Simulation summary

With DFT-LDA, we obtain for polar orthorhombic (Pca21) HfO2 with Mg on 3.12% of the cation sites and Nb on 6.25% of the cation sites (stress-free, one quasi-random Hf29Nb2MgO64 cell, uniform polarization reversal with the polar and spacer layers swapping roles) (remark: the same calculation in r2SCAN+rVV10 missed its lab check; another path to the same state is lower; real films switch at far lower fields) an ideal coercive field from the steepest point of the switching energy profile, forward of 19.2 MV/cm and an Ec,int from the path's maximum slope, backward direction of 18.9 MV/cm.
With r2SCAN+rVV10, we obtain for polar orthorhombic (Pca21) Hf₀.₇₅Zr₀.₂₅O₂ with Sr on 3.12% of the cation sites and compensating vacancies on 1.56% of the O sites (zero stress, one Hf₂₃Zr₈SrO₆₃ SQS supercell, coherent switching path through the t-phase) (remark: this method missed its lab check; real films switch at far lower fields) an ideal coercive field from the steepest point of the switching energy profile, forward of 13.5 MV/cm and an Ec,int from the path's maximum slope, backward direction of 10.3 MV/cm.
With r²SCAN, we obtain for Zn,Mo-codoped polar orthorhombic ZrO₂ (Pca2₁) with 3.12% Zn and 3.12% Mo on the cation sites (zero external stress, single Zr₃₀ZnMoO₆₄ SQS cell, concerted ferroelectric switching by O migration across the cation layers via Pbcm) (remark: the same calculation in r2SCAN+rVV10 missed its lab check; real films switch at far lower fields) an ideal coercive field from the steepest point of the switching energy profile, forward of 14.2 MV/cm and an Ec,int from the path's maximum slope, backward direction of 13.9 MV/cm.
With r2SCAN+rVV10, we obtain for Mg-doped wurtzite ZnS with Mg on 50% of cation sites (cell relaxed to zero stress, single Zn₂₄Mg₂₄S₄₈ SQS, all units switched together via the layered hexagonal phase) (remark: this method missed its lab check; real films switch at far lower fields) an ideal coercive field from the steepest point of the switching energy profile, forward of 26.1 MV/cm and an Ec,int from the path's maximum slope, backward direction of 26.0 MV/cm.
With r²SCAN, we obtain for polar orthorhombic (Pca21) ZrO₂ with In on 6.25% of the cation sites and compensating vacancies on 1.56% of the O sites (film orientation (111), biaxial strain +2%, one Zr₃₀In₂O₆₃ SQS, switching path: uniform, polar ↔ spacer layer swap) (remark: the same calculation in r2SCAN+rVV10 missed its lab check; real films switch at far lower fields) an ideal coercive field from the steepest point of the switching energy profile, forward of 5.2 MV/cm and an Ec,int from the path's maximum slope, backward direction of 6.0 MV/cm.
With DFT-LDA, we obtain for polar orthorhombic (Pca21) Hf₀.₅Zr₀.₅O₂ with Lu on 6.25% of the cation sites and compensating vacancies on 1.56% of the O sites (film orientation (001), biaxial strain +2%, one Hf₁₅Zr₁₅Lu₂O₆₃ SQS, switching path: uniform, polar ↔ spacer layer swap) (remark: the same calculation in r2SCAN+rVV10 missed its lab check; real films switch at far lower fields) an ideal coercive field from the steepest point of the switching energy profile, forward of 26.4 MV/cm and an Ec,int from the path's maximum slope, backward direction of 28.9 MV/cm.
With GGA-PBEsol, we obtain for Zr-substituted wurtzite Zn₀.₆₇Mg₀.₃₃O (cation-site fraction 2.08%) with compensating cation vacancies (cation-site fraction 2.08%) (cell relaxed to zero stress, single Zn₃₀Mg₁₆ZrO₄₈ SQS, all units switched together via the layered hexagonal phase) (remark: the same calculation in r2SCAN+rVV10 missed its lab check; real films switch at far lower fields) an ideal coercive field from the steepest point of the switching energy profile, forward of 6.2 MV/cm and an Ec,int from the path's maximum slope, backward direction of 8.4 MV/cm.
Calculations on Ca,Ta-codoped polar orthorhombic HfO₂ (Pca2₁) with 3.12% Ca and 6.25% Ta on the cation sites (zero external stress, single Hf₂₉Ta₂CaO₆₄ SQS cell, concerted ferroelectric switching by O migration across the cation layers via Pbcm) with r²SCAN (remark: the same calculation in r2SCAN+rVV10 missed its lab check; real films switch at far lower fields) yield an ideal coercive field from the steepest point of the switching energy profile, forward of 19.2 MV/cm and an Ec,int from the path's maximum slope, backward direction of 20.0 MV/cm.
With GGA-PBEsol, we obtain for Mg/Zr co-substituted wurtzite AlN with cation-site fractions of 16.7% Mg and 16.7% Zr (biaxially strained (-1%) (0001) film, single Al₃₂Mg₈Zr₈N₄₈ SQS, coherent polarization reversal through the layered hexagonal phase) (remark: the same calculation in r2SCAN+rVV10 missed its lab check; real films switch at far lower fields) an ideal coercive field from the steepest point of the switching energy profile, forward of 25.2 MV/cm and an Ec,int from the path's maximum slope, backward direction of 24.6 MV/cm.
With r2SCAN+rVV10, we obtain for In/Gd co-substituted wurtzite AlN with cation-site fractions of 4.17% In and 4.17% Gd (cell relaxed to zero stress, single Al₄₄In₂Gd₂N₄₈ SQS, all units switched together via the layered hexagonal phase) (remark: this method missed its lab check; real films switch at far lower fields) an ideal coercive field from the steepest point of the switching energy profile, forward of 31.9 MV/cm and an Ec,int from the path's maximum slope, backward direction of 31.4 MV/cm.
Calculations on polar orthorhombic (Pca21) Hf0.5Zr0.5O2 with Sr on 3.12% of the cation sites and compensating vacancies on 1.56% of the O sites ((111) film at -2% biaxial strain, one quasi-random Zr16Hf15SrO63 cell, uniform polarization reversal through the tetragonal structure) with GGA-PBEsol (remark: the same calculation in r2SCAN+rVV10 missed its lab check; the tetragonal structure is distorted; real films switch at far lower fields) yield an ideal coercive field from the steepest point of the switching energy profile, forward of 16.2 MV/cm and an Ec,int from the path's maximum slope, backward direction of 9.0 MV/cm.
With DFT-LDA, we obtain for polar orthorhombic (Pca21) Hf₀.₂₅Zr₀.₇₅O₂ with Mg on 3.12% of the cation sites and compensating vacancies on 1.56% of the O sites (zero external stress, single Zr₂₄Hf₇MgO₆₃ SQS cell, concerted ferroelectric switching by O migration across the cation layers via Pbcm) (remark: the same calculation in r2SCAN+rVV10 missed its lab check; real films switch at far lower fields) an ideal coercive field from the steepest point of the switching energy profile, forward of 15.0 MV/cm and an Ec,int from the path's maximum slope, backward direction of 15.1 MV/cm.
With DFT-LDA, we obtain for polar orthorhombic (Pca21) Hf0.25Zr0.75O2 with La on 6.25% of the cation sites and compensating vacancies on 1.56% of the O sites (stress-free, one quasi-random Zr23Hf7La2O63 cell, uniform polarization reversal with oxygen crossing the cation planes, through Pbcm) (remark: the same calculation in r2SCAN+rVV10 missed its lab check; real films switch at far lower fields) an ideal coercive field from the steepest point of the switching energy profile, forward of 16.8 MV/cm and an Ec,int from the path's maximum slope, backward direction of 15.7 MV/cm.
Calculations on polar orthorhombic (Pca21) HfO2 with Gd on 6.25% of the cation sites and F on 3.12% of the anion sites (stress-free, one quasi-random Hf30Gd2O62F2 cell, uniform polarization reversal through the tetragonal structure) with DFT-LDA (remark: the same calculation in r2SCAN+rVV10 missed its lab check; the tetragonal structure is distorted; real films switch at far lower fields) yield an ideal coercive field from the steepest point of the switching energy profile, forward of 16.6 MV/cm and an Ec,int from the path's maximum slope, backward direction of 17.2 MV/cm.
Calculations on wurtzite-structure AlN with 6.25% anion-site occupancy by oxygen and 2.08% charge-compensating metal-site vacancies ((0001) film at -3% biaxial strain, Al47N45O3 cell, uniform polarization reversal through the layered hexagonal structure) with r2SCAN+rVV10 (remark: this method missed its lab check; real films switch at far lower fields) yield an ideal coercive field from the steepest point of the switching energy profile, forward of 52.1 MV/cm and an Ec,int from the path's maximum slope, backward direction of 52.1 MV/cm.
Calculations on Sc- and H-doped o-Hf₀.₅Zr₀.₅O₂ (Pca2₁), Sc on 6.25% of cation sites and H on 3.12% of anion sites (zero stress, one Hf₁₅Zr₁₅Sc₂O₆₂H₂ SQS supercell, coherent switching path through the t-phase) with r2SCAN+rVV10 (remark: this method missed its lab check; real films switch at far lower fields) yield an ideal coercive field from the steepest point of the switching energy profile, forward of 13.5 MV/cm and an Ec,int from the path's maximum slope, backward direction of 12.9 MV/cm.
With r²SCAN, we obtain for wurtzite AlN with Zn on 16.7% of the cation sites and Si on 16.7% of the cation sites ((0001) film at +3% biaxial strain, one quasi-random Al32Zn8Si8N48 cell, uniform polarization reversal through the layered hexagonal structure) (remark: the same calculation in r2SCAN+rVV10 missed its lab check; real films switch at far lower fields) an ideal coercive field from the steepest point of the switching energy profile, forward of 32.0 MV/cm and an Ec,int from the path's maximum slope, backward direction of 32.1 MV/cm.
With r²SCAN, we obtain for Y- and H-doped o-HfO₂ (Pca2₁), Y on 6.25% of cation sites and H on 3.12% of anion sites (zero external stress, single Hf₃₀Y₂O₆₂H₂ SQS cell, concerted ferroelectric switching by O migration across the cation layers via Pbcm) (remark: the same calculation in r2SCAN+rVV10 missed its lab check; real films switch at far lower fields) an ideal coercive field from the steepest point of the switching energy profile, forward of 17.5 MV/cm and an Ec,int from the path's maximum slope, backward direction of 17.6 MV/cm.
Calculations on polar orthorhombic (Pca21) HfO₂ with Gd on 12.5% of the cation sites and compensating vacancies on 3.12% of the O sites (film orientation (111), biaxial strain -2%, one Hf₂₈Gd₄O₆₂ SQS, switching path: uniform, polar ↔ spacer layer swap) with GGA-PBEsol (remark: the same calculation in r2SCAN+rVV10 missed its lab check; includes an atom's hop to another site; real films switch at far lower fields) yield an ideal coercive field from the steepest point of the switching energy profile, forward of 11.5 MV/cm and an Ec,int from the path's maximum slope, backward direction of 3.1 MV/cm.
With r²SCAN, we obtain for Zn/Hf co-substituted wurtzite Al₀.₆₇Sc₀.₃₃N with cation-site fractions of 4.17% Zn and 4.17% Hf (cell relaxed to zero stress, single Al₂₈Sc₁₆Hf₂Zn₂N₄₈ SQS, all units switched together via the layered hexagonal phase) (remark: the same calculation in r2SCAN+rVV10 missed its lab check; real films switch at far lower fields) an ideal coercive field from the steepest point of the switching energy profile, forward of 10.5 MV/cm and an Ec,int from the path's maximum slope, backward direction of 9.8 MV/cm.
With GGA-PBEsol, we obtain for the polar Pca2₁ phase of HfO₂ with 6.25 cat.% Sn ((111) layer under equibiaxial strain of -2%, one Hf₃₀Sn₂O₆₄ special quasi-random cell, domain-wall-free polarization reversal through the tetragonal phase) (remark: the same calculation in r2SCAN+rVV10 missed its lab check; real films switch at far lower fields) an ideal coercive field from the steepest point of the switching energy profile, forward of 13.8 MV/cm and an Ec,int from the path's maximum slope, backward direction of 13.0 MV/cm.
With GGA-PBEsol, we obtain for wurtzite BeO with Zn on 4.17% of the cation sites (stress-free, one quasi-random Be46Zn2O48 cell, uniform polarization reversal through the layered hexagonal structure) (remark: the same calculation in r2SCAN+rVV10 missed its lab check; real films switch at far lower fields) an ideal coercive field from the steepest point of the switching energy profile, forward of 49.9 MV/cm and an Ec,int from the path's maximum slope, backward direction of 49.7 MV/cm.
Calculations on Al- and Cl-doped o-ZrO₂ (Pca2₁), Al on 3.12% of cation sites and Cl on 1.56% of anion sites (zero external stress, single Zr₃₁AlO₆₃Cl SQS cell, concerted ferroelectric switching by O migration across the cation layers via Pbcm) with r2SCAN+rVV10 (remark: this method missed its lab check; real films switch at far lower fields) yield an ideal coercive field from the steepest point of the switching energy profile, forward of 13.4 MV/cm and an Ec,int from the path's maximum slope, backward direction of 13.4 MV/cm.
Calculations on polar orthorhombic (Pca21) Hf₀.₂₅Zr₀.₇₅O₂ with Al on 6.25% of the cation sites and compensating vacancies on 1.56% of the O sites (zero stress, one Zr₂₃Hf₇Al₂O₆₃ SQS supercell, coherent switching path through the t-phase) with r2SCAN+rVV10 (remark: this method missed its lab check; real films switch at far lower fields) yield an ideal coercive field from the steepest point of the switching energy profile, forward of 7.9 MV/cm and an Ec,int from the path's maximum slope, backward direction of 3.7 MV/cm.
Calculations on polar orthorhombic (Pca21) Hf0.5Zr0.5O2 with Zn on 3.12% of the cation sites and compensating vacancies on 1.56% of the O sites ((001) film at 0% biaxial strain, one quasi-random Zr16Hf15ZnO63 cell, uniform polarization reversal through the tetragonal structure) with r²SCAN (remark: the same calculation in r2SCAN+rVV10 missed its lab check; real films switch at far lower fields) yield an ideal coercive field from the steepest point of the switching energy profile, forward of 11.3 MV/cm and an Ec,int from the path's maximum slope, backward direction of 10.2 MV/cm.
Calculations on Y,V-codoped polar orthorhombic HfO₂ (Pca2₁) with 6.25% Y and 6.25% V on the cation sites (zero stress, one Hf₂₈Y₂V₂O₆₄ SQS supercell, coherent switching path through the t-phase) with GGA-PBEsol (remark: the same calculation in r2SCAN+rVV10 missed its lab check; the tetragonal structure is distorted; real films switch at far lower fields) yield an ideal coercive field from the steepest point of the switching energy profile, forward of 9.4 MV/cm and an Ec,int from the path's maximum slope, backward direction of 11.5 MV/cm.
With r2SCAN+rVV10, we obtain for Mg/Hf co-substituted wurtzite AlN with cation-site fractions of 8.33% Mg and 8.33% Hf (biaxially strained (-2%) (0001) film, single Al₄₀Mg₄Hf₄N₄₈ SQS, coherent polarization reversal through the layered hexagonal phase) (remark: this method missed its lab check; real films switch at far lower fields) an ideal coercive field from the steepest point of the switching energy profile, forward of 38.7 MV/cm and an Ec,int from the path's maximum slope, backward direction of 37.9 MV/cm.
With r²SCAN, we obtain for S-for-anion substituted Pca21 Hf₀.₅Zr₀.₅O₂, 1.56% of the anion sites (zero external stress, single Hf₁₆Zr₁₆O₆₃S SQS cell, concerted ferroelectric switching by O migration across the cation layers via Pbcm) (remark: the same calculation in r2SCAN+rVV10 missed its lab check; real films switch at far lower fields) an ideal coercive field from the steepest point of the switching energy profile, forward of 15.1 MV/cm and an Ec,int from the path's maximum slope, backward direction of 14.9 MV/cm.
Calculations on Na/Al co-substituted wurtzite ZnO with cation-site fractions of 4.17% Na and 4.17% Al (cell relaxed to zero stress, single Zn₄₄Na₂Al₂O₄₈ SQS, all units switched together via the layered hexagonal phase) with DFT-LDA (remark: the same calculation in r2SCAN+rVV10 missed its lab check; real films switch at far lower fields) yield an ideal coercive field from the steepest point of the switching energy profile, forward of 19.6 MV/cm and an Ec,int from the path's maximum slope, backward direction of 19.4 MV/cm.
With r2SCAN+rVV10, we obtain for polar orthorhombic (Pca21) ZrO2 with Sc on 3.12% of the cation sites and H on 1.56% of the anion sites (stress-free, one quasi-random Zr31ScO63H cell, uniform polarization reversal through the tetragonal structure) (remark: this method missed its lab check; real films switch at far lower fields) an ideal coercive field from the steepest point of the switching energy profile, forward of 10.7 MV/cm and an Ec,int from the path's maximum slope, backward direction of 10.2 MV/cm.
Calculations on Y,V-codoped polar orthorhombic ZrO₂ (Pca2₁) with 9.38% Y and 9.38% V on the cation sites (zero stress, single Zr₂₆Y₃V₃O₆₄ SQS cell, homogeneous polarization switching with polar and spacer layers interchanged) with r²SCAN (remark: the same calculation in r2SCAN+rVV10 missed its lab check; the polar phase is strongly distorted; real films switch at far lower fields) yield an ideal coercive field from the steepest point of the switching energy profile, forward of 3.3 MV/cm and an Ec,int from the path's maximum slope, backward direction of 3.5 MV/cm.
With GGA-PBEsol, we obtain for Be/Hf co-substituted wurtzite AlN with cation-site fractions of 8.33% Be and 8.33% Hf (cell relaxed to zero stress, single Al₄₀Be₄Hf₄N₄₈ SQS, all units switched together via the layered hexagonal phase) (remark: the same calculation in r2SCAN+rVV10 missed its lab check; real films switch at far lower fields) an ideal coercive field from the steepest point of the switching energy profile, forward of 18.0 MV/cm and an Ec,int from the path's maximum slope, backward direction of 18.8 MV/cm.